Calculated properties

tetragonal Cu$_{5}$CrP (P4/mmm); DFT-PBEsol (remark: not the ground state); ρ: 7.446 g/cm³; average distance from each atom to its closest neighbor: 2.401 Å; cell length a: 3.767 Å; c: 6.297 Å; Cu-site bond distance averaged over the first neighbor shell: 2.501 Å
MoC (F-43m); DFT-r2SCAN; ρ: 7.016 g/cm³; average distance from each atom to its closest neighbor: 2.025 Å; cell length a: 4.676 Å; shortest interatomic distance involving Mo: 2.025 Å; vs experiment: MoC (phase not stated): density = 9.15 g/cm³ (calculated from X-ray cell)